Relaxed structures from a DFT study of an O vacancy holding one H in amorphous In-Si-Zn oxide (In:Si:Zn = 3:1:2)

They can include metastable forms and reference structures, such as a clean host or a free molecule. Learned potentials proposed many of the starting structures, and made any amorphous part.

A periodic cell (HIn30O84Si10Zn20, charge +1), relaxed in r2SCAN:
145
Lattice="12.1885 0 0 0 12.1885 0 0 0 12.1885" pbc="T T T"
O 6.414 5.854 0.018
O 2.551 11.177 0.002
Si 3.382 0.33 0.309
O 12.062 1.363 0.3
In 3.293 9.188 0.26
O 5.52 3.225 0.397
O 3.818 6.936 0.451
O 7.141 11.136 1.112
O 11.386 3.563 1.185
O 2.44 3.78 1.191
In 2.023 6.026 1.221
O 10.307 6.78 1.247
O 1.506 8.199 1.246
In 11.603 8.742 1.44
Zn 9.17 11.08 1.351
Zn 1.058 2.386 1.457
O 6.954 7.948 1.511
O 11.985 10.942 1.571
O 3.497 0.813 1.883
In 5.314 6.643 1.864
In 9.767 4.54 1.967
In 4.228 2.904 2.142
O 9.646 9.326 2.228
O 3.973 9.799 2.239
Zn 6.764 0.488 2.288
Zn 8.662 7.532 2.315
In 6.072 9.755 2.261
O 8.829 0.367 2.585
O 0.853 1.02 2.847
O 5.95 2.038 2.948
O 5.144 4.862 2.868
Si 0.383 11.646 2.914
O 8.631 2.969 2.977
O 8.273 5.591 3.063
O 1.554 5.73 3.204
In 2.176 8.718 3.196
O 3.747 7.2 3.301
O 1.708 10.795 3.325
Si 9.151 1.539 3.61
In 6.829 3.846 3.557
O 12.022 8.243 3.55
In 3.676 11.573 3.557
O 5.802 11.43 3.681
O 10.694 1.942 3.931
O 10.89 4.718 3.939
O 3.37 3.202 4.064
O 6.271 8.55 4.069
O 11.438 11.382 4.081
Zn 1.872 1.953 4.21
In 10.307 9.536 4.223
In 3.379 5.286 4.465
O 8.798 7.835 4.59
Si 11.157 3.272 4.733
In 0.324 6.426 4.715
Zn 4.588 8.088 4.885
O 8.178 10.208 4.882
O 8.418 1.157 5.041
In 9.233 5.815 4.974
O 3.162 9.437 5.023
O 3.054 0.686 5.085
O 0.52 3.064 5.078
Si 7.505 8.74 5.108
O 6.182 3.485 5.494
In 6.93 11.846 5.502
Zn 4.547 2.175 5.623
O 4.505 6.484 5.876
O 10.202 3.413 6.049
O 1.793 5.478 5.993
Zn 11.806 11.429 5.986
O 1.071 8.119 6.062
O 10.906 6.386 6.183
O 10.785 9.714 6.246
Si 2.143 9.336 6.331
O 7.856 5.316 6.352
O 5.443 0.629 6.49
O 1.345 10.749 6.515
O 6.884 8.428 6.594
H 10.766 0.416 6.663
Zn 2.411 0.194 6.826
Si 6.989 4.007 6.825
O 3.509 3.277 6.878
In 1.486 3.52 6.916
In 9.282 1.665 6.954
O 7.797 11.242 7.415
Zn 10.546 4.835 7.45
Zn 2.334 6.756 7.478
In 11.517 8.041 7.471
O 3.073 8.819 7.55
Zn 9.497 10.39 7.469
O 7.743 2.819 7.583
In 5.555 6.682 7.613
O 1.201 1.521 7.715
O 5.99 4.664 7.936
O 12.057 3.9 8.145
Zn 5.032 0.162 8.283
O 9.593 8.446 8.491
In 6.998 9.565 8.461
O 0.677 6.661 8.639
O 3.081 11.778 8.578
In 4.166 3.948 8.713
O 3.763 6.166 8.696
O 9.416 5.176 8.932
O 0.254 9.274 8.867
O 9.866 1.903 8.977
Zn 11.842 2.013 8.985
Zn 8.614 6.856 9.028
Zn 3.443 9.904 9.142
Zn 0.067 11.071 9.055
O 10.229 11.133 9.11
O 6.708 7.479 9.202
O 5.361 10.594 9.233
O 4.565 1.876 9.333
In 2.352 1.266 9.615
O 2.202 3.502 9.66
In 0.459 4.919 9.904
O 0.403 0.361 10.096
In 9.057 3.616 10.197
In 9.328 0.394 10.384
In 0.775 7.914 10.411
O 7.287 0.452 10.464
O 2.798 8.583 10.485
In 9.914 9.448 10.459
O 7.788 9.659 10.476
O 6.975 3.691 10.588
Zn 3.54 6.598 10.614
O 11.558 3.294 10.691
O 4.502 4.672 10.776
In 5.876 1.832 10.923
O 11.362 6.349 10.956
O 8.979 7.411 11.165
O 1.758 5.893 11.301
In 6.298 10.953 11.266
In 6.881 7.837 11.441
Zn 2.845 3.671 11.491
Si 5.92 4.468 11.576
O 11.66 9.088 11.569
O 2.741 1.6 11.688
O 9.559 2.124 11.739
Si 10.031 6.344 11.846
O 10.008 11.233 11.814
Zn 12.065 11.694 11.936
O 4.93 0.228 11.958
O 9.312 4.892 12.019
O 5.367 9.213 11.959
Si 11.1 2.58 12.087

A periodic cell (HIn30O84Si10Zn20, charge +1), relaxed in HSE06:
145
Lattice="12.1885 0 0 0 12.1885 0 0 0 12.1885" pbc="T T T"
O 6.403 5.856 0.001
Si 3.421 0.327 0.305
O 12.067 1.402 0.288
In 3.312 9.176 0.254
O 5.484 3.231 0.364
O 3.811 6.931 0.456
O 7.139 11.109 1.125
O 11.371 3.575 1.19
O 2.446 3.785 1.185
In 2.025 6.033 1.217
O 10.305 6.786 1.243
O 1.514 8.209 1.256
In 11.613 8.747 1.448
Zn 9.164 11.081 1.36
Zn 1.049 2.402 1.465
O 6.935 7.944 1.521
O 12.015 10.943 1.558
O 3.513 0.823 1.874
In 5.309 6.637 1.852
In 9.766 4.548 1.978
In 4.235 2.92 2.141
O 9.662 9.33 2.238
O 3.993 9.798 2.237
Zn 6.769 0.486 2.291
Zn 8.658 7.537 2.308
In 6.079 9.754 2.289
O 8.827 0.393 2.578
O 0.863 1.015 2.845
O 5.964 2.063 2.902
O 5.164 4.864 2.85
Si 0.404 11.639 2.906
O 8.639 2.985 3.014
O 8.292 5.594 3.07
O 1.559 5.765 3.199
In 2.208 8.724 3.179
O 3.766 7.196 3.296
O 1.733 10.797 3.312
In 3.686 11.593 3.533
Si 9.151 1.545 3.622
In 6.829 3.849 3.556
O 12.021 8.244 3.553
O 5.801 11.443 3.687
O 10.693 1.942 3.946
O 10.893 4.716 3.949
O 3.368 3.226 4.049
O 6.275 8.57 4.085
O 11.456 11.361 4.062
Zn 1.883 1.958 4.209
In 10.315 9.521 4.226
In 3.371 5.298 4.456
O 8.796 7.838 4.595
Si 11.161 3.274 4.737
In 0.33 6.442 4.718
Zn 4.596 8.076 4.887
O 8.179 10.207 4.891
In 9.24 5.825 4.973
O 3.136 9.395 5.021
O 3.062 0.684 5.073
O 8.431 1.139 5.05
O 0.523 3.059 5.077
Si 7.51 8.742 5.122
O 6.167 3.473 5.476
In 6.937 11.839 5.516
Zn 4.547 2.168 5.638
O 4.514 6.468 5.87
O 1.791 5.477 5.981
Zn 11.802 11.412 5.965
O 10.229 3.413 6.064
O 1.051 8.115 6.085
O 10.908 6.395 6.18
O 10.773 9.712 6.245
O 7.86 5.275 6.312
Si 2.13 9.327 6.33
O 5.444 0.607 6.488
O 1.345 10.746 6.505
O 6.889 8.409 6.598
H 10.749 0.409 6.683
Zn 2.402 0.196 6.822
Si 6.984 3.986 6.801
In 9.305 1.692 6.948
O 3.486 3.254 6.895
In 1.476 3.52 6.909
O 7.761 11.182 7.419
O 7.726 2.787 7.543
Zn 10.563 4.85 7.462
Zn 2.317 6.757 7.482
In 11.515 8.05 7.483
O 3.062 8.825 7.548
Zn 9.483 10.378 7.481
In 5.55 6.652 7.611
O 1.196 1.529 7.719
O 5.986 4.643 7.912
O 12.079 3.921 8.156
Zn 5.032 0.16 8.288
O 9.612 8.441 8.508
In 6.96 9.544 8.47
O 3.08 11.792 8.575
In 4.162 3.939 8.707
O 3.759 6.152 8.679
O 0.668 6.668 8.654
O 9.385 5.163 8.916
O 0.239 9.281 8.882
O 9.858 1.915 8.979
Zn 11.84 2.033 8.998
Zn 8.618 6.862 9.048
Zn 3.433 9.908 9.143
Zn 0.04 11.08 9.06
O 10.21 11.137 9.121
O 6.694 7.47 9.192
O 5.352 10.592 9.248
O 4.574 1.882 9.341
In 2.348 1.265 9.609
O 2.205 3.497 9.68
In 0.475 4.926 9.918
O 0.402 0.369 10.098
In 9.068 3.635 10.213
In 9.321 0.407 10.379
In 0.756 7.92 10.416
O 7.292 0.443 10.482
O 2.777 8.581 10.493
In 9.9 9.454 10.462
O 7.78 9.644 10.473
O 6.984 3.687 10.597
Zn 3.516 6.596 10.602
O 11.543 3.324 10.694
O 4.507 4.684 10.749
In 5.891 1.833 10.914
O 11.342 6.337 10.944
O 8.963 7.399 11.168
O 1.734 5.926 11.31
In 6.303 10.944 11.276
In 6.878 7.832 11.442
Zn 2.892 3.632 11.497
Si 5.914 4.471 11.559
O 11.618 9.047 11.579
O 2.766 1.577 11.671
O 9.562 2.134 11.731
Si 10.027 6.346 11.85
O 9.998 11.248 11.81
O 5.37 9.198 11.929
Zn 12.021 11.738 11.944
O 4.974 0.244 11.977
O 9.312 4.895 12.035
Si 11.092 2.606 12.086
O 2.624 11.163 12.185

A periodic cell (In30O85Si10Zn20), relaxed in r2SCAN:
145
Lattice="12.1885 0 0 0 12.1885 0 0 0 12.1885" pbc="T T T"
O 6.429 5.857 0.007
Si 3.414 0.345 0.246
O 12.176 1.393 0.215
In 3.298 9.192 0.231
O 5.551 3.217 0.372
O 3.83 6.933 0.427
O 7.155 11.151 1.088
O 2.471 3.788 1.164
In 2.042 6.021 1.209
O 1.532 8.199 1.237
O 11.416 3.492 1.272
O 10.342 6.795 1.286
In 11.629 8.759 1.443
Zn 9.178 11.086 1.355
Zn 1.083 2.414 1.469
O 6.983 7.95 1.497
O 12.062 10.947 1.536
O 3.528 0.832 1.819
In 5.337 6.643 1.834
In 9.807 4.543 1.994
In 4.253 2.917 2.118
O 9.68 9.345 2.242
O 3.993 9.805 2.213
In 6.094 9.759 2.229
Zn 6.789 0.501 2.268
Zn 8.686 7.547 2.333
O 8.845 0.369 2.594
O 0.89 1.03 2.832
O 5.167 4.858 2.832
O 5.962 2.043 2.949
O 8.641 2.975 2.946
Si 0.434 11.651 2.885
O 8.295 5.598 3.085
O 1.584 5.765 3.205
In 2.211 8.713 3.181
O 3.795 7.195 3.271
O 1.754 10.804 3.32
In 6.851 3.86 3.54
In 3.71 11.608 3.484
Si 9.156 1.557 3.606
O 12.064 8.272 3.559
O 5.822 11.438 3.65
O 10.695 1.963 3.939
O 10.929 4.742 3.935
O 3.369 3.215 4.03
O 6.313 8.571 4.047
O 11.484 11.396 4.04
Zn 1.875 1.963 4.229
In 10.337 9.573 4.241
In 3.411 5.288 4.478
O 8.832 7.854 4.589
Si 11.159 3.291 4.742
In 0.343 6.451 4.722
Zn 4.638 8.082 4.85
O 8.2 10.24 4.854
O 3.096 0.69 5.032
O 8.388 1.21 5.02
In 9.25 5.817 4.994
O 3.162 9.362 5.017
O 0.519 3.068 5.095
Si 7.541 8.77 5.096
O 6.172 3.566 5.472
In 6.939 11.868 5.477
Zn 4.573 2.198 5.605
O 4.573 6.483 5.842
Zn 11.972 11.491 5.913
O 10.16 3.489 6.017
O 1.802 5.487 5.986
O 1.054 8.106 6.12
O 10.918 6.396 6.191
Si 2.171 9.288 6.343
O 10.798 9.781 6.252
O 7.862 5.378 6.373
O 5.426 0.627 6.466
O 1.438 10.728 6.535
O 6.909 8.478 6.578
Zn 2.588 0.126 6.801
O 3.57 3.384 6.808
Si 6.962 4.088 6.818
O 10.867 0.484 6.949
In 1.536 3.529 6.913
In 9.203 1.754 6.962
Zn 9.713 10.956 7.35
O 7.846 11.354 7.38
Zn 10.621 4.835 7.472
Zn 2.255 6.744 7.513
In 11.393 8.093 7.456
O 1.406 1.503 7.61
O 7.652 2.863 7.574
In 5.503 6.773 7.633
O 3.119 8.772 7.552
O 5.983 4.755 7.935
O 12.056 3.749 8.118
Zn 5.124 0.132 8.286
In 7.277 9.573 8.424
Zn 11.758 1.666 8.489
O 9.496 8.409 8.515
O 0.606 6.583 8.64
O 3.178 11.748 8.601
In 4.196 3.958 8.689
O 3.728 6.173 8.689
O 9.471 5.156 8.943
O 0.223 9.205 8.869
O 9.81 1.936 9.032
Zn 8.583 6.778 9.011
Zn 3.56 9.87 9.123
Zn 0.071 10.997 9.063
O 6.723 7.486 9.204
O 5.5 10.534 9.154
O 10.221 11.076 9.209
O 4.614 1.889 9.281
In 2.354 1.264 9.562
O 2.228 3.506 9.619
In 0.443 4.833 9.884
O 0.403 0.361 9.976
In 9.166 3.612 10.258
O 7.321 0.443 10.448
In 9.371 0.407 10.428
In 0.771 7.845 10.403
O 2.799 8.571 10.463
In 9.933 9.398 10.473
O 7.828 9.649 10.522
O 7.041 3.704 10.59
Zn 3.545 6.586 10.608
O 11.436 3.411 10.773
O 4.543 4.668 10.751
In 5.924 1.844 10.872
O 11.386 6.331 11.004
O 8.998 7.398 11.204
In 6.315 10.944 11.216
O 1.771 5.847 11.286
In 6.898 7.84 11.42
Zn 2.869 3.677 11.457
O 2.784 1.612 11.619
Si 5.961 4.464 11.558
O 11.692 9.066 11.568
O 9.585 2.077 11.845
O 10.053 11.229 11.85
O 4.959 0.231 11.897
Si 10.053 6.347 11.888
O 5.377 9.218 11.948
Zn 12.072 11.716 11.904
Si 11.124 2.574 12.12
O 9.321 4.903 12.089
O 2.58 11.189 12.149

A periodic cell (HIn30O84Si10Zn20, charge -1), relaxed in r2SCAN:
145
Lattice="12.1885 0 0 0 12.1885 0 0 0 12.1885" pbc="T T T"
Si 11.098 2.579 0
O 6.425 5.805 0.031
O 2.466 11.179 0.007
Si 3.316 0.334 0.25
O 12.123 1.377 0.298
In 3.241 9.17 0.264
O 5.452 3.205 0.398
O 3.821 6.866 0.476
O 7.138 11.117 1.084
O 2.417 3.761 1.211
O 10.407 6.848 1.227
O 1.487 8.169 1.242
O 11.392 3.519 1.316
In 2.031 5.979 1.266
Zn 9.2 11.104 1.302
Zn 1.079 2.349 1.531
O 6.942 7.925 1.508
In 11.586 8.766 1.507
O 11.887 10.967 1.605
O 3.369 0.865 1.805
In 5.376 6.515 1.87
In 9.801 4.615 2.008
Zn 6.751 0.465 2.239
In 4.203 2.928 2.187
O 3.945 9.745 2.228
In 6.051 9.72 2.23
Zn 8.696 7.605 2.294
O 9.593 9.38 2.281
O 8.842 0.427 2.488
O 8.56 3.071 2.839
O 0.798 0.972 2.885
O 5.886 1.972 2.913
O 5.247 4.758 2.939
O 8.442 5.806 3.031
Si 0.366 11.591 2.95
In 2.214 8.536 3.19
O 1.584 6.054 3.298
O 3.9 7.087 3.271
O 1.685 10.683 3.27
In 3.605 11.58 3.386
Si 9.018 1.629 3.517
O 11.893 8.262 3.619
O 5.723 11.418 3.608
In 6.802 3.677 3.792
O 10.537 1.992 3.99
O 3.159 3.255 4
O 10.917 4.743 4.016
O 6.336 8.611 4.091
O 11.501 11.375 4.194
Zn 1.744 1.912 4.286
In 10.249 9.618 4.295
In 3.355 5.236 4.643
O 8.027 1.384 4.792
Si 11.078 3.283 4.811
In 0.227 6.491 4.815
O 8.82 7.938 4.794
Zn 4.711 7.972 4.829
O 3.048 0.665 4.919
In 9.213 5.888 4.994
O 3.138 9.124 4.99
O 8.112 10.329 4.975
O 0.423 2.996 5.183
Si 7.502 8.834 5.205
In 6.713 11.976 5.431
O 5.865 3.174 5.59
Zn 4.261 2.106 5.704
O 7.624 4.843 5.671
O 4.512 6.462 5.925
O 10.134 3.473 6.117
O 1.66 5.5 6.057
Zn 12.01 11.364 6.073
O 0.919 8.158 6.179
O 10.806 6.414 6.301
Si 2.191 9.187 6.325
O 10.625 9.89 6.324
O 1.645 10.691 6.426
O 5.013 0.398 6.59
O 3.522 3.642 6.729
Si 6.821 3.852 6.734
O 6.85 8.43 6.656
Zn 2.939 12.18 6.838
In 9.231 1.632 6.944
In 1.488 3.479 6.979
Zn 9.446 11.309 7.141
O 7.347 11.342 7.373
O 1.789 1.49 7.514
Zn 10.576 4.802 7.518
In 11.277 8.218 7.486
H 11.911 12.133 7.472
O 7.61 2.744 7.55
Zn 2.24 6.705 7.564
O 3.086 8.662 7.574
In 5.47 6.797 7.699
O 6.044 4.764 7.843
O 12.039 3.76 8.228
Zn 5.77 0.098 8.359
O 9.393 8.382 8.533
In 7.343 9.549 8.515
Zn 0.648 11.197 8.645
In 4.204 3.964 8.664
O 3.722 6.153 8.745
O 0.602 6.713 8.691
O 2.675 11.456 8.8
O 9.336 5.122 8.908
O 12.059 9.449 9.013
O 9.535 11.108 9.042
O 9.761 2.029 9.112
O 4.612 1.838 9.205
Zn 11.721 2.016 9.241
Zn 8.566 6.783 9.175
Zn 3.587 9.794 9.157
O 5.44 10.476 9.247
O 6.674 7.461 9.289
In 2.421 1.247 9.506
O 2.225 3.521 9.573
In 0.462 4.931 9.915
O 0.345 0.42 9.999
O 7.097 0.453 10.302
In 9.052 3.647 10.31
In 9.998 9.558 10.343
In 9.186 0.453 10.382
In 0.68 8.028 10.378
O 2.73 8.514 10.506
O 6.967 3.638 10.628
O 7.806 9.613 10.643
O 4.521 4.635 10.739
Zn 3.495 6.551 10.668
O 11.547 3.368 10.825
In 5.718 1.823 10.944
O 11.402 6.387 10.949
O 8.976 7.368 11.179
In 6.255 10.9 11.253
O 1.799 5.678 11.374
Zn 2.771 3.714 11.461
In 6.876 7.834 11.478
O 2.801 1.614 11.564
Si 5.908 4.433 11.583
O 11.612 9.119 11.643
O 10.027 11.322 11.758
O 9.558 2.123 11.862
Si 10.081 6.389 11.859
Zn 12.042 11.72 11.875
O 4.887 0.165 11.988
O 5.304 9.189 11.997
O 9.388 4.924 12.063

A periodic cell (HIn30O84Si10Zn20, charge -1), relaxed in HSE06:
145
Lattice="12.1885 0 0 0 12.1885 0 0 0 12.1885" pbc="T T T"
Si 11.082 2.618 0.012
O 6.411 5.814 0.001
Si 3.362 0.324 0.247
O 12.095 1.409 0.305
In 3.262 9.147 0.255
O 5.441 3.206 0.371
O 3.811 6.861 0.487
O 7.114 11.088 1.1
O 2.426 3.75 1.221
O 10.407 6.885 1.209
O 11.38 3.547 1.327
In 2.034 5.97 1.272
O 1.491 8.17 1.251
Zn 9.167 11.106 1.323
Zn 1.088 2.333 1.519
O 6.93 7.926 1.494
In 11.595 8.776 1.503
O 11.947 10.955 1.581
O 3.4 0.855 1.799
In 5.384 6.505 1.849
In 9.8 4.629 2.019
In 4.213 2.94 2.179
O 3.973 9.726 2.223
Zn 6.746 0.452 2.26
Zn 8.706 7.623 2.257
O 9.597 9.4 2.289
In 6.061 9.709 2.266
O 8.824 0.462 2.473
O 0.832 0.952 2.881
O 5.876 1.972 2.899
O 8.561 3.096 2.873
O 5.301 4.742 2.88
Si 0.402 11.57 2.938
O 8.494 5.847 3.034
In 2.279 8.516 3.161
O 1.589 6.104 3.296
O 3.934 7.051 3.269
O 1.723 10.668 3.266
In 3.619 11.592 3.375
Si 9.008 1.641 3.526
O 11.829 8.238 3.616
O 5.721 11.408 3.633
In 6.785 3.65 3.795
O 10.527 1.994 4.001
O 3.164 3.289 3.98
O 10.922 4.741 4.036
O 6.349 8.591 4.09
O 11.522 11.344 4.159
Zn 1.766 1.922 4.279
In 10.248 9.603 4.296
In 3.325 5.244 4.653
O 8.01 1.368 4.783
Si 11.079 3.28 4.822
In 0.219 6.511 4.812
Zn 4.73 7.937 4.835
O 8.82 7.943 4.849
O 3.074 0.674 4.913
In 9.213 5.896 4.997
O 3.122 9.043 4.99
O 8.089 10.322 4.985
O 0.424 2.979 5.184
Si 7.494 8.828 5.219
In 6.734 11.961 5.457
O 5.86 3.183 5.588
Zn 4.273 2.096 5.73
O 7.635 4.835 5.668
O 4.519 6.426 5.923
O 1.643 5.501 6.046
Zn 12.03 11.346 6.04
O 10.154 3.468 6.136
O 0.886 8.159 6.186
O 10.799 6.426 6.305
Si 2.175 9.165 6.315
O 10.617 9.913 6.312
O 1.665 10.678 6.375
O 5.043 0.381 6.59
O 6.802 8.418 6.646
O 3.502 3.63 6.738
Si 6.826 3.849 6.726
Zn 2.918 12.173 6.832
In 9.245 1.641 6.965
In 1.476 3.468 6.977
Zn 9.437 11.304 7.195
O 7.362 11.289 7.414
H 11.932 12.162 7.428
O 1.807 1.496 7.522
O 7.609 2.738 7.532
Zn 10.587 4.812 7.529
In 11.248 8.247 7.468
Zn 2.216 6.701 7.573
O 3.059 8.65 7.571
In 5.45 6.747 7.702
O 6.035 4.739 7.841
O 12.057 3.776 8.241
Zn 5.767 0.079 8.367
O 9.377 8.432 8.525
In 7.242 9.499 8.506
In 4.186 3.943 8.663
O 3.71 6.133 8.739
O 0.608 6.699 8.719
Zn 0.591 11.226 8.656
O 2.637 11.454 8.791
O 9.332 5.141 8.909
O 12.065 9.439 8.984
O 9.748 2.07 9.137
O 9.727 11.208 9.082
O 4.613 1.834 9.216
Zn 8.586 6.815 9.172
Zn 3.537 9.793 9.158
Zn 11.705 2.039 9.264
O 6.659 7.45 9.27
O 5.403 10.473 9.258
In 2.417 1.236 9.511
O 2.227 3.503 9.587
In 0.476 4.934 9.931
O 0.346 0.449 10.014
O 7.107 0.44 10.31
In 9.056 3.686 10.322
In 9.976 9.599 10.332
In 9.184 0.489 10.399
In 0.646 8.047 10.362
O 2.694 8.494 10.517
O 6.976 3.641 10.632
O 7.794 9.624 10.597
O 4.525 4.633 10.72
Zn 3.462 6.536 10.666
O 11.539 3.397 10.839
In 5.745 1.831 10.926
O 11.401 6.392 10.948
O 8.962 7.369 11.17
In 6.25 10.895 11.257
O 1.802 5.634 11.404
Zn 2.788 3.694 11.468
In 6.876 7.837 11.465
O 2.807 1.586 11.565
Si 5.903 4.434 11.567
O 11.566 9.109 11.63
O 9.986 11.344 11.784
O 9.55 2.159 11.869
Si 10.083 6.41 11.855
O 5.305 9.166 11.939
Zn 11.976 11.763 11.879
O 4.935 0.194 11.991
O 9.392 4.947 12.077
O 2.564 11.15 12.186

A periodic cell (HIn30O84Si10Zn20, charge +1), relaxed in r2SCAN:
145
Lattice="12.1885 0 0 0 12.1885 0 0 0 12.1885" pbc="T T T"
O 6.401 5.836 0.007
O 12.138 1.221 0.119
Si 3.282 0.328 0.152
In 3.263 9.177 0.235
O 5.521 3.195 0.391
O 3.781 6.912 0.435
O 7.097 11.149 1.073
O 2.412 3.717 1.15
In 2.011 5.964 1.229
O 1.485 8.161 1.239
O 11.435 3.368 1.287
O 10.352 6.784 1.335
Zn 1.102 2.256 1.433
Zn 9.11 11.024 1.373
O 6.956 7.933 1.506
In 11.582 8.696 1.512
O 3.397 0.866 1.711
In 5.304 6.636 1.834
O 11.893 10.889 1.751
In 9.834 4.492 1.998
In 4.193 2.928 2.113
In 6.071 9.741 2.238
O 3.956 9.797 2.186
Zn 6.777 0.495 2.278
O 9.609 9.312 2.27
Zn 8.643 7.52 2.366
O 8.842 0.347 2.566
O 5.151 4.845 2.82
O 0.829 1 2.884
O 5.893 2.019 2.941
O 8.618 2.944 2.868
Si 0.383 11.626 3.022
O 8.291 5.571 3.065
O 1.562 5.828 3.245
In 2.193 8.685 3.181
O 3.799 7.201 3.285
O 1.731 10.777 3.338
In 3.683 11.638 3.326
In 6.835 3.827 3.497
Si 9.124 1.543 3.581
O 11.994 8.283 3.6
O 5.79 11.43 3.612
O 10.886 4.727 3.945
O 10.658 1.962 3.955
O 3.325 3.253 4.026
O 6.262 8.577 4.067
O 11.466 11.41 4.213
Zn 1.844 1.971 4.267
In 10.27 9.6 4.266
In 3.411 5.309 4.5
O 8.787 7.854 4.588
Si 11.153 3.286 4.749
In 0.305 6.504 4.768
O 3.166 0.704 4.871
Zn 4.598 8.085 4.893
O 8.139 10.239 4.869
O 8.308 1.227 4.964
In 9.223 5.834 4.97
O 0.519 3.12 5.105
Si 7.496 8.762 5.109
O 3.072 9.295 5.055
O 6.207 3.556 5.453
In 6.877 11.895 5.457
Zn 4.563 2.247 5.551
O 4.601 6.468 5.857
O 1.804 5.617 6.029
O 10.205 3.424 6.065
O 0.874 8.208 6.141
Zn 11.828 11.431 6.096
O 10.871 6.392 6.221
O 10.638 9.807 6.318
O 7.977 5.286 6.443
Si 2.051 9.317 6.353
O 5.291 0.574 6.454
O 1.427 10.817 6.531
O 6.9 8.395 6.59
Zn 2.961 12.162 6.621
O 3.59 3.484 6.751
Si 7.041 3.984 6.807
In 9.367 1.617 6.945
In 1.555 3.68 6.911
O 1.692 1.526 7.202
Zn 9.597 11.193 7.285
H 0.844 1.101 7.391
O 7.68 11.274 7.385
O 7.741 2.731 7.489
Zn 10.493 4.811 7.451
In 11.314 8.127 7.484
In 5.614 6.689 7.612
Zn 2.312 6.813 7.581
O 2.952 8.781 7.591
O 6.072 4.668 7.938
O 12.068 3.862 8.141
Zn 5.3 0.072 8.316
In 7.293 9.483 8.442
O 3.272 11.73 8.507
O 9.442 8.407 8.557
In 4.236 3.977 8.658
O 3.808 6.196 8.701
O 0.63 6.734 8.698
O 12.161 9.351 8.966
Zn 12.121 11.182 8.968
O 9.747 2 9.106
O 9.595 5.177 9.081
Zn 8.612 6.751 9.097
Zn 3.584 9.858 9.101
O 4.664 1.885 9.213
Zn 11.678 2.208 9.158
O 6.755 7.417 9.242
O 5.504 10.447 9.172
O 10.111 11.199 9.175
In 2.515 1.292 9.383
O 2.229 3.489 9.443
O 0.5 0.646 9.473
In 0.407 4.99 9.896
In 9.044 3.637 10.319
O 7.208 0.44 10.431
In 0.74 8.045 10.412
In 9.94 9.46 10.439
In 9.247 0.434 10.465
O 2.774 8.569 10.465
O 6.978 3.679 10.604
Zn 3.532 6.559 10.622
O 7.821 9.633 10.551
O 11.59 3.363 10.81
O 4.499 4.618 10.751
In 5.809 1.82 10.925
O 11.476 6.457 11.111
O 9.034 7.415 11.244
In 6.271 10.9 11.22
O 1.835 5.65 11.311
Zn 2.734 3.695 11.385
In 6.905 7.825 11.444
O 2.72 1.601 11.486
Si 5.904 4.447 11.572
O 11.707 9.268 11.654
O 4.825 0.145 11.821
O 9.584 2.107 11.837
O 9.958 11.24 11.85
Si 10.091 6.38 11.93
O 5.34 9.173 11.953
Si 11.148 2.488 12.129
O 9.409 4.907 12.089
O 2.415 11.168 12.14
Zn 11.955 11.475 12.117
